Computed values

When RbOH (Cmcm) (-1% biaxial strain in the (001) plane) is calculated with revPBE (remark: doubtful: it relaxed to a cell whose proportions differ from the given one's by over 8%), the energy relative to the unstrained cell is 0.273 meV/atom and the mean in-plane stress, positive in tension is -0.227 GPa.